Calculated properties

chalcopyrite-type CuPN2, under biaxial strain of +1.6% in the (100) plane, other dimensions fixed | DFT-HSE06 | theoretical direct gap Eg,dir: 3.792 eV | elastic strain energy: 7.134 meV atom⁻¹ | ⟨σ∥⟩ (tension positive): 7.622 GPa